First-principles data

1. the reaction AlH3F* → AlH2F* + H* on Al-terminated RuAl(100): optB88-vdW//rev-vdW-DF2 (remark: this method puts whole depositions too far uphill) reaction energy for separately adsorbed reactants and products 0.54 eV